the clean TiC(100) surface with an adsorbed Nb_4 cluster (lowest-energy geometry found, no chemical reaction with the support) was studied in r²SCAN+rVV10 (remark: this method missed its lab check; rests on an intact structure that is metastable against reacting with the surface), where its E_(N−1) + E1 − EN (adsorbed clusters and isolated adatom) equals 1.87 eV.
Within r²SCAN+rVV10, a 5-atom Mg cluster on bare GaAs(110) (lowest form found, unreacted with the surface) (remark: this method missed its lab check; a larger cell may hold a lower, longer shape; the flat form isn't level) is found to have an E_(N−1) + E1 − EN (adsorbed clusters and isolated adatom) of 0.59 eV.
Within PBEsol, a 4-atom manganese cluster on the bare (001) face of β-Mo2N (lowest-energy geometry found, no chemical reaction with the support) (remark: the same calculation in r2SCAN+rVV10 missed its lab check; rests on an intact structure that is metastable against reacting with the surface) is found to have an E_(N−1) + E1 − EN (adsorbed clusters and isolated adatom) of 0.76 eV.